Calculated properties

[DFT-r2SCAN] Rh2O3(II)-type indium oxide: compression modulus = 183 GPa; vs observed: In2O3 (cubic, Ia-3): bulk modulus 178.9 GPa
[r²SCAN+U] MnPtO₄ in P2₁/c: compression modulus = 127 GPa
[DFT-r2SCAN] Au3Ge2Si3P6 in I-43m: compression modulus = 93 GPa
[DFT-r2SCAN] Cu2AgSnP7 in P21/m: compression modulus = 75 GPa
[DFT-r2SCAN] W₂RhPt₃ in Pmn2₁: compression modulus = 311 GPa
[r²SCAN+rVV10] K₂NaAgAl₄S₈ in P2₁2₁2₁: compression modulus = 44 GPa
[DFT-r2SCAN] Rb4SnO4 in P21/c: compression modulus = 29 GPa
[DFT-r2SCAN] MnScGaS₄ in Pnma: compression modulus = 71 GPa
[DFT-r2SCAN] delafossite CuCoO₂ in R3̄m: compression modulus = 206 GPa
[DFT-r2SCAN] Li2HfTiIr2GeSi in R3m: compression modulus = 173 GPa
[r²SCAN+rVV10] Cd₂Ni₃O₈ in C2/m: compression modulus = 169 GPa
[r²SCAN+rVV10] Bi2TeS2 in R3m: compression modulus = 34 GPa